With r²SCAN, we obtain for monoclinic Sn8Ag3Sr3 (C2/m, No. 12) a cell volume per atom of 27.2 Å³ per atom.